Calculated properties

| Crystal | Space group | Method | Debye characteristic temperature from elastic data [K] |
|---|---|---|---|
| tetragonal Hf2CN | P4/mmm, no. 123 | SevenNet-0 (machine-learned potential) | 454.2 |
| monoclinic Si5C3SnGe | Cm, no. 8 | MACE-MPA-0 (machine-learned potential) | 444.2 |
| rhombohedral Nb3TaLi2Na2O12 | R3, no. 146 | LDA | 539.5 |
| hexagonal Pt10SrBa | P6/mmm, no. 191 | MACE-MPA-0 (machine-learned potential) | 248.2 |
| Au9Cd3Sn2Pb | R3 | MACE-MPA-0 (machine-learned potential) | 106.0 |
| orthorhombic lanthanum lutetium oxide | Imma, no. 74 | SevenNet-0 (machine-learned potential) | 375.2 |
| tetragonal PbZrBa2O6 | I4/m, no. 87 | r2SCAN+rVV10 | 417.9 |
| tetragonal Cd2Cs2I5Br | I4/mmm, no. 139 | MACE-MPA-0 (machine-learned potential) | 128.3 |
| monoclinic Sc2GeSiO7 | Cm, no. 8 | SevenNet-0+D3(BJ) (machine-learned potential) | 561.1 |
| orthorhombic Al4GaP5 | Imm2, no. 44 | PET-OMAD-S+D3(BJ) (machine-learned potential) | 481.7 |
| monoclinic Mg3STe2 | C2/m, no. 12 | PET-OMat-S (machine-learned potential) | 319.8 |
| triclinic RhSb2Se8 | P-1, no. 2 | PET-OMAD-S (machine-learned potential) | 208.0 |
| triclinic Si3GeN4O2 | P1, no. 1 | MACE-MPA-0 (machine-learned potential) | 704.1 |
| tetragonal NaK2SbS4 | I-42m, no. 121 | SevenNet-l3i5 (machine-learned potential) | 127.7 |
| Na2Li4CdCl8 | I4/mmm | SevenNet-0+D3(BJ) (machine-learned potential) | 306.4 |
| L10 PdPt | P4/mmm | PET-OMat-S (machine-learned potential) | 224.6 |